formation of SbH2Br and InBr(OH)2(H2O) from Br2 and In(OH)2(SbH2)(H2O) in aqueous solution, undissociated solutes at 1 mol L⁻¹ in pure water, no explicit solvent molecules
functional: PBE0-D3(BJ)/SMD//B3LYP-D4
remark: checked against only a few measurements
Gibbs energy of reaction at 25 °C: -229.4 kJ/mol

formation of CH3COOH and Si(GeH3)(SiH3)2(OSiH2OH) from CH3C(O)OOH and Si(GeH3)(SiH3)2(SiH2OH) in aqueous solution, undissociated solutes at 1 mol L⁻¹ in pure water, no explicit solvent molecules
functional: ωB97M-V/C-PCM//B3LYP-D4
remark: checked against only a few measurements
Gibbs energy of reaction at 25 °C: -502.8 kJ/mol

aqueous reaction CH3C(O)OOH + H16Si10 (SMILES [SiH2]1[SiH]2[SiH2][SiH]3[SiH2][SiH]1[SiH2][SiH]([SiH2]2)[SiH2]3) → CH3COOH + H16OSi10 (SMILES O[Si]12[SiH2][SiH]3[SiH2][SiH]([SiH2][SiH]([SiH2]3)[SiH2]1)[SiH2]2), undissociated solutes at 1 mol L⁻¹ in pure water, no explicit solvent molecules
functional: ωB97M-V/C-PCM//B3LYP-D4
remark: checked against only a few measurements
Gibbs energy of reaction at 25 °C: -393.7 kJ/mol

formation of CH3(NH2) and Si(OH)4 from Si(OH)3(CH2NH2) and H2O in aqueous solution, undissociated solutes at 1 mol L⁻¹ in pure water, no explicit solvent molecules
functional: ωB97M-V/C-PCM//B3LYP-D4
remark: checked against only a few measurements
Gibbs energy of reaction at 25 °C: -118.8 kJ/mol